| Crystal | Symmetry | Case | Theory | Theoretical energy gap [eV] | expt. |
|---|---|---|---|---|---|
| BiSbSi2O7 | C2, #5 | - | evGW@r2SCAN | 4.3 | - |
| YPdAs2 | P4/nmm, #129 | - | DFT (PBEsol) | 0.0 | - |
| 1T'-WTe2 | P21/m | sheet, 1 layer | optB88-vdW | 0.0 | WTe2 (1T', 6-layer polytype): band gap = 0.06 eV (quantum spin Hall monolayer on bilayer graphene/6H-SiC, ARPES) |
| SnSiS2Se2 | P-1, #2 | - | HSE12 | 0.8 | - |
| (0001) Ni2ZnAl2 surface | P-3m1, #164 | t_film = 14.6 Å | DFT (r2SCAN) | 0.0 | - |
| (100) SrCa5Zn6 surface | Cmmm, #65 | t_film = 7.8 Å | hybrid DFT (HSE06) | 0.0 | - |
| (101) Sc2O surface | I41/amd, #141 | t_film = 11.9 Å | hybrid DFT (HSE06) | 0.0 | - |
| (0001) Fe6Ga surface | R-3m, #166 | t_film = 5.7 Å | HISS | 0.0 | - |
| (11-20) Mo2Ru4CuAl surface | R-3m, #166 | t_film = 6.4 Å | DFT (PBEsol) | 0.0 | - |
| (110) Sc2MoMn surface | P4mm, #99 | t_film = 4.3 Å | HISS | 0.0 | - |
| Te | P212121 | (010) surface, 8.5 Å film | HISS+SOC | 0.8 | bulk Te (trigonal): band gap = 0.33 eV (300 K, direct) |
| (100) Sr2Pd surface | I4/mcm, #140 | t_film = 14.9 Å | HISS | 0.0 | - |